ωB97M-V without VV10//ωB97X-D3(BJ) predicts that gaseous Pt(OAc)2 (name: bis(acetato)platinum) (remark: not checked against measurements) has an isotropic static electronic polarizability of 14.2 Å³.
ωB97M-V without VV10//ωB97X-D3(BJ) predicts that gaseous Ta(OEt)4 (name: tetraethoxotantalum) (remark: not checked against measurements) has an isotropic static electronic polarizability of 24.9 Å³.
ωB97M-V without VV10//ωB97X-D3(BJ) predicts that gaseous Si(NH2)(NMe2) (name: amido(dimethylamido)silicon) (remark: not checked against measurements) has an isotropic static electronic polarizability of 11.4 Å³.
ωB97M-V without VV10//ωB97X-D3(BJ) gives gaseous TiCl3I (name: trichloroiodotitanium) (remark: not checked against measurements) an isotropic static electronic polarizability of 17.2 Å³.
ωB97M-V without VV10//ωB97X-D3(BJ) gives gaseous Hf(vinyl)4 (name: tetravinylhafnium) (remark: not checked against measurements) an isotropic static electronic polarizability of 20.7 Å³.
ωB97M-V without VV10//ωB97X-D3(BJ) gives gaseous SiH3(OCH2CF3) (name: (2,2,2-trifluoroethoxy)silane) (remark: not checked against measurements) an isotropic static electronic polarizability of 8.67 Å³.
ωB97M-V without VV10//ωB97X-D3(BJ) predicts that gaseous InMe(SiH3) (name: methyl(silyl)indium) (remark: not checked against measurements) has an isotropic static electronic polarizability of 14.7 Å³.
ωB97M-V without VV10//ωB97X-D3(BJ) gives gaseous CFCl2I (name: dichlorofluoroiodomethane) (remark: not checked against measurements) an isotropic static electronic polarizability of 11.4 Å³.
ωB97M-V without VV10//ωB97X-D3(BJ) predicts that gaseous Sn(SiH3)3 (name: tris(silyl)tin) (remark: not checked against measurements) has an isotropic static electronic polarizability of 21.6 Å³.
ωB97M-V without VV10//ωB97X-D3(BJ) gives gaseous Ni(N2) (name: (dinitrogen)nickel) (remark: not checked against measurements) an isotropic static electronic polarizability of 7.69 Å³.
ωB97M-V without VV10//ωB97X-D3(BJ) gives gaseous HfH(vinyl)3 (name: hydridotrivinylhafnium) (remark: not checked against measurements) an isotropic static electronic polarizability of 17.2 Å³.
ωB97M-V without VV10//ωB97X-D3(BJ) gives gaseous LaBr3 (name: lanthanum tribromide) (remark: not checked against measurements) an isotropic static electronic polarizability of 16.7 Å³.